DFT results

Within r²SCAN+rVV10, wurtzite-structure AlN containing 4.17 at.% calcium and 2.08 at.% vanadium relative to total cations (no applied stress, one SQS realization with cell contents Al₄₅Ca₂VN₄₈) (remark: this method missed its lab check) is found to have a thickness-extensional coupling factor squared, k_t² of 7.2 %.

the decomposition of chemisorbed or physisorbed Al(CH₂CHCH₂)Cl to surface-bound Al(CH₂CHCH₂) and Cl on Al/Rh-terminated RhAl(110) was studied in optB88-vdW//rev-vdW-DF2 (remark: the same calculation in rev-vdW-DF2 missed its lab check), where its activation barrier relative to the adsorbed reactant equals 0.53 eV.

One N2 molecule in amorphous SiBCN with 8% H (modelled as Si28B24N54C8H10) was studied in r²SCAN+rVV10 (remark: not checked against measurements; the glass is a bond-switching model; for the intact gas, which may also react with the glass; in some cells counted from a lower form of the glass), where its E(host + gas) − E(host) − E(free gas) at the most stable site (median of 5 cells) equals -0.34 eV and its E_sol + ΔZPE (lowest-energy site, free-gas reference, negative if bound, median of 5 cells) equals -0.31 eV.

Within DD-PBE0 on HSE06 geometries, substitutional Cu (Cu(Si)) in diamond cubic elemental silicon (Fd3̄m, cubic) (charge state +1, S = 1, approximately C_3v symmetry) (remark: the ground state is unsure) is found to have a total net spin on copper atoms of 0.33 electrons and a total net spin on silicon atoms of 1.67 electrons.

Within r²SCAN on r²SCAN+rVV10 geometries, a free-standing HfO₂ slab (parent phase: tetragonal P42/nmc, orientation: (100), cation layers: 6) (indexed with a = 3.6 Å, b = 3.6 Å, c = 5.2 Å, no adsorbates) (remark: not checked against measurements) is found to have a parent bulk phase energy with the monoclinic (P21/c) bulk set to zero of 147.5 meV per cation.

indium metal (I4/mmm, tetragonal) (body-centred tetragonal structure, in tension along [100], other stresses relaxed) was studied in r2SCAN (remark: in r2SCAN the structure is unstable, or nearly so, even before it's strained), where its strain perpendicular to both the pulling direction and [010] at 1% axial extension equals -1.0 %, its strain perpendicular to both the pulling direction and [010] at 1.75% axial extension equals -2.1 %, its strain perpendicular to both the pulling direction and [010] at 2.1% axial extension equals -2.6 % and its strain perpendicular to both the pulling direction and [010] at 2.5% axial extension equals -3.1 %.

atomic nitrogen on the bare InP(110) surface (0.68 adsorbates per nm²) was studied in r²SCAN+rVV10 (remark: this method missed its lab check; a bond of the surface opens), where its adsorption energy, defined as E(adsorbate/surface) − E(surface) − E(free adsorbate) equals -3.27 eV and its E(adsorbate/surface) − E(surface) − ½E(N₂) equals 1.53 eV.

the gas-phase reaction Rh(MeCp)(C4H6) → Rh(C4H6) + MeCp (C4H6: butadiene) was studied in PBE0-D3(BJ), where its shortest Rh-C separation between the reactant's central atom and its leaving ligand equals 2.186 Å, its d_max(Rh-C) to the leaving ligand in the reactant equals 2.255 Å, its summed Wiberg-Mayer bond order to the departing ligand equals 1.18, its net Bader charge on the leaving group in the reactant equals -0.22 e and its vertical bond dissociation energy, electronic energy only equals 476 kJ/mol.

a single Cu adatom on one pseudomorphic layer of Mo grown on W(110) was studied in r²SCAN+rVV10 (remark: the added element's arrangement is assumed), where its closest Mo separation at the diffusion saddle point (lowest-barrier hop) equals 2.48 Å, its perpendicular height at the transition state for the most favourable hop, referenced to the clean surface's highest atom equals 2.02 Å, its Bader partial charge at the lowest-barrier hop's transition state equals -0.24 e and its adatom local spin magnetic moment, magnitude, by Hirshfeld analysis at the saddle of the minimum-barrier hop equals 0.00 μ_B.

(CH₃)₃CN on Si-terminated Mo₃Si(110) was studied in rev-vdW-DF2, where its closest N(ads)–Si(surf) contact equals 1.77 Å, its closest N(ads)–Mo(surf) contact equals 2.17 Å, its maximum C–C bond distance in the adsorbate equals 1.54 Å and its C–N bond length in the adsorbate equals 1.50 Å.

Ni on the B site (Ni(B)) in zinc-blende boron nitride (neutral charge state, spin moment 3 μB, defect density 1×10²⁰ cm⁻³) was studied in r²SCAN + T-matrix and Boltzmann transport (remark: this method missed its lab check; leaves out scattering by the defect's spin or reorientation), where its κL at 200 K equals 554 W/m-K, its κL at 400 K equals 315 W/m-K and its κL at 600 K equals 264 W/m-K.

Within scalar-relativistic CCSD(T), the isolated neutral Tc–Ag diatomic system (lowest state found, head-on (180° c.m. scattering), c.m. energies) (remark: not checked against measurements; less sure, as one determinant describes the pair poorly) is found to have a classical turning point at 10 eV of 1.704 Å, a classical turning point at 30 eV of 1.445 Å and a classical turning point at 3000 eV of 0.4949 Å.

Within PBEsol, zinc blende AlN co-doped with 25% Mg and 25% Ti on the cation sites (no applied stress, one SQS realization with cell contents Al₂₄Mg₁₂Ti₁₂N₄₈) (remark: not checked against measurements) is found to have an energy above the wurtzite phase of 79.4 meV per formula unit.

gaseous CF3C≡CF (name: tetrafluoropropyne) was studied in binary-encounter-Bethe (BEB) theory on Hartree-Fock orbitals with an ωB97M-V threshold (remark: not checked against measurements), where its peak position of the electron-impact ionization cross section equals 110 eV.

Interstitial N in HfSiO4 (I41/amd) (in the lowest form on its migration path) was studied in HSE06 (remark: a rival form or path lies close; not checked against measurements), where its lowest of the three principal elastic dipole components, charge -3, Fermi level pinned to the VBM (positive = lattice dilation) equals 4.9 eV, its middle of the three eigenvalues of the elastic dipole P, charge state q = -3, Fermi level pinned at the VBM, P > 0 for expansion equals 7.2 eV and its largest elastic dipole eigenvalue at charge -3, Fermi energy at the valence-band maximum (positive if the lattice expands) equals 20.2 eV.

Within r2SCAN, La on the Sr site (La(Sr)) in tetragonal strontium titanium oxide (I4/mcm, tetragonal) (in the q = +1 charge state) (remark: such values missed their lab check, which had only other elements) is found to have a Ti 2p ΔBE (initial state, defective minus perfect crystal, 3-atom average at 3.4 Å from the defect center) of -0.03 eV and a Sr 3d ΔBE (initial state, defective minus perfect crystal, 6-atom average at 3.9 Å from the defect center) of -0.07 eV.

Within HSE06+rVV10 on r²SCAN+rVV10 geometries, Sn single atom on pristine GaSe monolayer, free-standing (remark: the same calculation in r2SCAN+rVV10 missed its lab check; may not be converged) is found to have a relative energy of the permeation transition state (reference: isolated atom) of 0.21 eV.

Within transition-state theory on RPBE//r²SCAN+rVV10, the etch step *ZnCl + HCl(g) → *ZnCl-Cl + H (on 1 O) (HCl splitting its H-Cl bond; once the site has reacted with 1 HCl) on bare a-InGaZnO₄ (at a site with one Zn that starts bonded to O at 1.96, O at 1.97, O at 2.05 and Cl at 2.30 Å, 1.16 nm² cell) (remark: not checked against measurements; a barrierless path may exist; one patch of a glass that a learned potential made; the reference surface relaxed to a lower form) is found to have a log₁₀ of the barrier-crossing rate (s⁻¹ per free site) from the gas phase at 600 °C and 1 Torr of 2.2.

the gas-phase reaction GeH3(NHtBu) → GeH3 + NHtBu was studied in a collision-limit estimate on ωB97M-V//PBE0-D3(BJ) (remark: not checked against measurements), where its log10 of an upper bound on the high-pressure rate constant in s⁻¹ at 200 °C equals -16.5, its log10 of an upper bound on the high-pressure rate constant in s⁻¹ at 300 °C equals -10.3 and its log10 of an upper bound on the high-pressure rate constant in s⁻¹ at 400 °C equals -6.0.

Within HSE06, Pt on Si's site in β-Si3N4 (P63/m) (in its lowest form at each charge) (remark: not checked against measurements) is found to have a relaxation volume of the defect with charge +1, electron chemical potential at the VBM of 5.7 Å^3 and a V_rel (q = +1, EF = CBM) of 7.9 Å^3.

Within harmonic transition-state theory on r²SCAN+rVV10//rev-vdW-DF2, H loss from AlH(N(CH₃)₂)* to form Al(N(CH₃)₂)* + H* on IrAl(110) (Al/Ir-terminated) (remark: the same calculation in rev-vdW-DF2 missed its lab check on barriers) is found to have a lg(k_rev/s⁻¹) at 300 °C, site-normalised, unit coverages of 11.0.

Within ωB97M-V//ωB97X-D3(BJ), the gas-phase formation of Ti(SiCl₃)I₃ and SiCl₃I from TiI₄ and Si₂Cl₆ by silylation (remark: not checked against measurements) is found to have a heat of reaction ΔH at 298 K of 59.2 kJ/mol, a Gibbs free energy change for the reaction at 100 °C and 1 bar of 53.9 kJ/mol, a Gibbs free energy change for the reaction at 200 °C and 1 bar of 52.3 kJ/mol, a Gibbs free energy change for the reaction at 300 °C and 1 bar of 50.6 kJ/mol and a Gibbs free energy change for the reaction at 400 °C and 1 bar of 48.9 kJ/mol.

MoCl5 adsorbed on a full inhibitor layer of ethanol (bound by EtOH → C2H5O* + ½ H2; 6.7 per nm²) on clean (100) surface of TiN (1.78 nm² periodic slab model) was studied in r²SCAN+rVV10 (remark: the adsorbed precursor is ionized, so this holds only at about one per cell), where its nearest-neighbor distance from the molecule's Cl to inhibitor H equals 2.76 Å, its Mo height of the precursor above the pristine layer's top heavy atom equals 3.1 Å and its adsorbate net charge from Bader analysis equals -0.74 e.

Substitutional Mg on the Al site at the maximum of the generalized stacking fault energy (GSFE) curve for 1/6[112̄] slip on the (111) plane in aluminium (Fm3̄m, cubic) was studied in RPBE on r²SCAN geometries (remark: not checked against measurements), where its E_seg at the site nearest the fault plane, negative for binding equals -0.033 eV.